We ran r²SCAN on a two-dimensional (2D) nanosheet of zirconium nitride chloride (ZrNCl) (uniaxially strained in-plane by +1.5%, normal to a shortest lattice vector, remaining dimensions unchanged) and found that its electron affinity (EA) is 4.8 eV. When a two-dimensional (2D) nanosheet of molybdenum diselenide (MoSe2) is calculated with PBE0@PBE, the electron affinity (EA) is 3.0 eV. When a sheet of ZrAsBr is calculated with PBE0@PBE (remark: doubtful), the electron affinity (EA) is 2.8 eV. We ran r²SCAN on a sheet of MoSTe (-1% uniaxial strain along a shortest lattice vector) (remark: doubtful) and found that its electron affinity (EA) is 4.9 eV. When a sheet of W2SeTe3 is calculated with MS2 (remark: doubtful), the electron affinity (EA) is 3.9 eV. We ran GGA-PBEsol on a two-dimensional (2D) nanosheet of ZnTeO4 (lattice parameters set to ZnWO4 values) and found that its electron affinity (EA) is 6.0 eV. We ran GGA-PBEsol on a sheet of Sn3GeSSe7 (-1% biaxial strain in its plane) (remark: doubtful) and found that its electron affinity (EA) is 5.4 eV. We ran HSE on a two-dimensional (2D) nanosheet of antimony sulfide (Sb2S3) and found that its electron affinity (EA) is 3.9 eV. When a two-dimensional (2D) nanosheet of cadmium(II) iodide (CdI2) is calculated with SCAN, the electron affinity (EA) is 3.8 eV. We ran HSE on a sheet of BiVBr6 (+2% uniaxial strain along a shortest lattice vector) and found that its electron affinity (EA) is 5.1 eV. We ran DFT-LDA on a two-dimensional (2D) nanosheet of PbTiBr6 and found that its electron affinity (EA) is 5.4 eV. We ran DFT-LDA on a two-dimensional (2D) nanosheet of ordered Cd0.5Zn0.5Cl2 and found that its electron affinity (EA) is 3.9 eV. When a two-dimensional (2D) nanosheet of BiSb3Se3Te3 (uniaxially strained in-plane by +3%, normal to a shortest lattice vector) is calculated with DFT-LDA (remark: doubtful), the electron affinity (EA) is 5.2 eV. When a sheet of Sn3S2Se4 (-0.8% biaxial strain in its plane) is calculated with GGA-PBEsol (remark: doubtful), the electron affinity (EA) is 5.1 eV. We ran r²SCAN on a sheet of ZrSSe (on the lattice of SnSSe) and found that its electron affinity (EA) is 5.3 eV. When a two-dimensional (2D) nanosheet of copper aluminum telluride (CuAlTe2) (uniaxially strained in-plane by +6%, normal to a shortest lattice vector) is calculated with HSEsol, the electron affinity (EA) is 3.8 eV. When a sheet of InSe is calculated with HSE06@PBE, the electron affinity (EA) is 4.3 eV. We ran GGA-PBEsol on a two-dimensional (2D) nanosheet of SnCdSe2 (lattice parameters set to SnHgSe2 values) (remark: doubtful) and found that its electron affinity (EA) is 3.9 eV. We ran PBE+D3(BJ) on a sheet of GaN and found that its electron affinity (EA) is 3.4 eV. When a two-dimensional (2D) nanosheet of boron nitride (BN) is calculated with HSE06@PBE, the electron affinity (EA) is 1.0 eV. We ran r²SCAN on a two-dimensional (2D) nanosheet of ordered Sc2Se1.5Te1.5 and found that its electron affinity (EA) is 4.9 eV. We ran SCAN on a two-dimensional (2D) nanosheet of ordered Sn0.5Ge0.5S0.75Te0.25 (remark: doubtful) and found that its electron affinity (EA) is 4.4 eV. We ran GGA-PBE on a two-dimensional (2D) nanosheet of AsP and found that its electron affinity (EA) is 3.9 eV. We ran GGA-PBEsol on a two-dimensional (2D) nanosheet of PtSSe (strained -1% along both in-plane axes) (remark: doubtful) and found that its electron affinity (EA) is 4.8 eV. When a sheet of CdSeMoO6 (-1.5% biaxial strain in its plane) is calculated with rSCAN, the electron affinity (EA) is 5.2 eV. We ran DFT-LDA on a two-dimensional (2D) nanosheet of ordered GeS0.5Se0.5 (strained -2.4% along both in-plane axes) (remark: doubtful) and found that its electron affinity (EA) is 3.7 eV. When a two-dimensional (2D) nanosheet of PbPS3 (strained +1% along both in-plane axes) is calculated with GGA-PBEsol, the electron affinity (EA) is 4.5 eV. When a sheet of SnSSe (-0.8% biaxial strain in its plane) is calculated with GGA-PBEsol (remark: doubtful), the electron affinity (EA) is 5.3 eV. When a two-dimensional (2D) nanosheet of vanadium diselenide (VSe2) is calculated with GGA-PBEsol, the electron affinity (EA) is 5.5 eV. When a two-dimensional (2D) nanosheet of LaYGeI2 is calculated with r²SCAN (remark: doubtful), the electron affinity (EA) is 4.4 eV. We ran SCAN on a two-dimensional (2D) nanosheet of ordered MoS1.5Se0.5 (uniaxial strain of -1.5% parallel to the shortest primitive vector) (remark: doubtful) and found that its electron affinity (EA) is 4.1 eV. We ran rSCAN on a sheet of Zr2SnPtSe8 and found that its electron affinity (EA) is 5.4 eV.